{"formula": "BaMg2AgAl", "sg": "I4mm, No. 107", "xc": "PBEsol", "enthalpy of formation [eV/atom]": -0.2}
{"formula": "ScTiP2", "sg": "R-3m, No. 166", "xc": "r²SCAN", "cell length a [Å]": 3.621, "c [Å]": 17.92, "ρ_calc [g/cm³]": 3.789, "average nearest-neighbor distance [Å]": 2.545, "distance from scandium to the closest atom in its first coordination shell [Å]": 2.620, "maximum distance from Sc to its first-shell neighbors [Å]": 2.620}
{"formula": "Ca3SSe2", "sg": "Immm", "xc": "revM06", "computed Eg^dir [eV]": 5.359}
{"formula": "TaTiN", "sg": "P31m, No. 157", "xc": "HSE06", "computed VBM–CBM gap [eV]": 0.0}
{"formula": "Ta2O5", "sg": "Pmmn, No. 59", "case": "+1.6% biaxial strain in (100), no Poisson relaxation", "xc": "PBEsol", "strain energy Es [meV per atom]": 10.09, "avg. in-plane stress (+ = tension) [GPa]": 6.960}
{"formula": "TiRhAl6", "sg": "P4/mmm, No. 123", "xc": "HSE06", "lowest zone-centre optic mode frequency (negative when imaginary) [1/cm]": 62.96}
{"formula": "BaCF", "sg": "C2/m, No. 12", "case": "(001) in-plane biaxial strain of +2.4%", "xc": "DD-RSH-CAM", "computed VBM–CBM gap [eV]": 6.6}
{"formula": "Zr3V2Zn", "sg": "P4/mmm, No. 123", "xc": "PET-OMAD-S (machine-learned potential)", "remark": "not the ground state", "enthalpy of formation [eV/atom]": 0.0}
{"formula": "HfZr4Ag", "sg": "P4/mmm, No. 123", "xc": "PBEsol", "DOS near EF (about ±0.2 eV) [states/eV per atom]": 1.066, "G_VRH [GPa]": 37.92, "Hill-averaged Young's modulus [GPa]": 101.5, "elastic tensor component C11 [GPa]": 158.9, "elastic tensor component C12 [GPa]": 52.83, "elastic tensor component C13 [GPa]": 95.63}
{"formula": "Cu5Ga", "sg": "Cmmm", "case": "+2% biaxial strain in the (001) plane, other dimensions held", "xc": "LDA", "DOS near EF (about ±0.2 eV) [states/eV per atom]": 0.315}
{"formula": "AlB3N4", "sg": "Cm, No. 8", "xc": "r²SCAN+rVV10", "V/N [Å^3/atom]": 8}
{"formula": "ZrPt8", "sg": "I4/mmm, No. 139", "case": "with the lattice vectors of WPt8", "xc": "r²SCAN", "remark": "without LO-TO splitting", "ω_max(Γ) [1/cm]": 220}
{"formula": "CaSiP2", "sg": "I-42d", "xc": "r²SCAN", "electron effective mass m* [m_e]": 0.53}
{"formula": "TaNb6VSe4", "sg": "I4mm, No. 107", "xc": "HSE06+D3(BJ)", "V/N [Å^3/atom]": 17}
{"formula": "CaIrRuSi2", "sg": "I-4m2, No. 119", "xc": "revTPSS", "DOS near EF (about ±0.2 eV) [states/eV per atom]": 0.504}
{"formula": "In2Ga5P3As4", "sg": "R3m", "xc": "r²SCAN+D4", "computed VBM–CBM gap [eV]": 1.0}